First-principles data

tetragonal AsBrZn2 in I-42d
functional: r²SCAN+rVV10
calculated bandgap: 1.70 eV

orthorhombic CaO4RaSi in Pnma
functional: PBEsol, at the ground state's structure
estimated energy separation from the Ce³⁺ 5d state to the conduction band minimum: 0.75 eV

monoclinic Cs2Cu2GeO6Ti in Cm
functional: HSE06
calculated lowest direct bandgap: 3.55 eV
calculated band gap with SOC: 3.50 eV

trigonal Be2C2Ti in P-3m1
functional: r2SCAN
volume per atom: 8.1 Å3/atom

Zn2SbBr2 in P21
functional: r2SCAN
volume per atom: 27.5 Å3/atom

monoclinic AuCu16La15O48 in Cm
functional: r²SCAN+U
volume per atom: 11.7 Å3/atom

monoclinic S7Se2 in C2, substitutional arsenic on the selenium site (As_Se)
functional: r²SCAN+rVV10, against HSE06's band edges
donor level below the CBM: 2.31 eV
defect acceptor level above the valence band edge: 1.70 eV
depth of the deepest CTL from the closest band edge: 1.27 eV
photon energy at the acceptor emission maximum: 1.47 eV
classical capture barrier height in the configuration coordinate diagram: 2.30 eV

orthorhombic LiMgN, substitutional carbon on the nitrogen site (C_N)
functional: the study of a defect in HSE06 (with r²SCAN's lattice and size correction)
HSE06 donor charge transition level below the conduction band minimum: 2.79 eV
E_A − E_VBM of the defect (HSE06): 1.53 eV
distance of the deepest charge transition level from the closer band edge, calculated with HSE06: 1.53 eV

tetragonal Pd2SnTb2 in P4/mbm
functional: r2SCAN
remark: 4f moments left out
total magnetic moment per atom: 0.00 μB per atom

Ti2VO6 in P42/mnm
functional: r²SCAN+U+rVV10
enthalpy of formation: -3.01 eV per atom

Rb2Zn2ThSe3S2 in Cmcm
functional: r2SCAN
total magnetic moment per atom: 0.00 μB per atom

Li2Mg3Mo5N10 in R3m
functional: r2SCAN
bulk elastic modulus: 215 GPa